compound, symmetry, functional, remark, alloy formation enthalpy from the Pa-3 parent compounds SiN2 and SiAs2 [meV per atom]
Si2AsN3, "P2_1, #4", rev-vdW-DF2, doubtful: it includes the strain energy of another functional's geometry, 344.8